Calculated properties

| compound | system | functional | remark | mean ΔE_rxn per molecule [eV] | reaction energy for reinstating the most weakly bound molecule in the layer [eV] |
|---|---|---|---|---|---|
| amorphous HfO2 with 6.7 OH per 100 Å² of surface | full inhibitor layer of pentanenitrile (bound by BuCN + H* → C5H10N*), 1.19 nm² periodic slab, molecular surface concentration 3.3 nm⁻² | r2SCAN+rVV10 | this method missed its lab check on layers' densities and losses; one patch of a glass that a learned potential made; this layer may not form | -1.41 | -1.31 |
| clean Ru(0001) | full inhibitor layer of ethanethiol (bound by EtSH → C2H5S* + ½ H2), 1.57 nm² periodic slab, molecular surface concentration 6.3 nm⁻² | rev-vdW-DF2//r2SCAN+rVV10 | r2SCAN+rVV10 missed its lab check on layers' densities and losses | -1.97 | -1.16 |
| clean W(110) | full inhibitor layer of (diethylamino)trimethylsilane (bound by SiMe3(NEt2) → SiC7H18N* + ½ H2), 1.48 nm² periodic slab, molecular surface concentration 2.0 nm⁻² | RPBE//r2SCAN+rVV10 | r2SCAN+rVV10 missed its lab check on layers' densities and losses | 1.24 | 1.50 |
| amorphous SiO2 with 4.1 OH per 100 Å² of surface | full inhibitor layer of dichlorodimethylsilane (bound by SiMe2Cl2 + H* → SiC2H6Cl* + HCl), 1.45 nm² periodic slab, molecular surface concentration 2.8 nm⁻² | rev-vdW-DF2//r2SCAN+rVV10 | r2SCAN+rVV10 missed its lab check on layers' densities and losses; one patch of a glass that a learned potential made; the slab has a lower form; this layer may not form | -0.28 | -0.20 |
| bare TiN(100) | full inhibitor layer of aniline (bound by aniline → C6H6N* + ½ H2), 1.78 nm² cell, 4.5 molecules per nm² | r2SCAN+rVV10 | this method missed its lab check on layers' densities and losses; its electronic state is in doubt | -1.20 | -1.11 |
| clean Cu(111) | full inhibitor layer of 1-hexene (bound by BuCHCH2 → C6H11* + ½ H2), 1.48 nm² periodic slab, molecular surface concentration 2.7 nm⁻² | r2SCAN+rVV10 | this method missed its lab check on layers' densities and losses; the full layer is unfavourable at 200 °C and 100 Pa | -0.25 | -0.18 |
| amorphous Al2O3 with 7.2 OH per 100 Å² of surface | full inhibitor layer of butylphosphonic acid (bound by BuPO3H2 + OH* → PC4H10O3* + H2O), 1.11 nm² periodic slab, molecular surface concentration 5.4 nm⁻² | ωB97M-V//r2SCAN+rVV10 | r2SCAN+rVV10 missed its lab check on layers' densities and losses; one patch of a glass that a learned potential made; the slab has a lower form | -1.32 | -1.50 |